First-principles data

| formula | symmetry | system | functional | remark | result |
|---|---|---|---|---|---|
| S2SeTeZr2 | Pmc2_1, no. 26 | - | HSE06+D3(BJ) | - | calculated minimum direct band gap 0.523 eV |
| InNi3S2Sn | R-3m, no. 166 | +0.75% biaxial strain in the (0001) plane | PBEsol | - | density of states within about 0.2 eV of the Fermi energy 0.503 states/eV per atom; strain energy 0.868 meV per atom; average in-plane stress (tensile positive) 1.162 GPa |
| Ga2STe2 | Imm2, no. 44 | +1.5% biaxial strain in the (100) plane | PBEsol | - | electron effective mass 0.31 m_0 |
| Cs2MnBr4 (cesium tetrabromomanganate(II)) | I4/mmm, no. 139 | - | MACE-MPA-0 (machine-learned potential) | not the ground state | bulk elastic modulus 7 GPa |
| C22H25Br2NO2S2Ge | P-1, no. 2 | - | rVV10 | - | minimum optical phonon frequency ω_min at the Γ point (imaginary modes negative) 24.04 cm^-1 |
| Pd3Cu7 | C2/m | -2.4% uniaxial strain along [001] | HSE06 | - | calculated band-gap energy 0.0 eV |
| Ag2NiY3 | P4/mmm, no. 123 | - | r2SCAN+SOC | - | calculated band-gap energy 0.0 eV |
| Ag2Mn | C2/m, no. 12 | - | r2SCAN | - | mean atomic volume 17 Å³ per atom |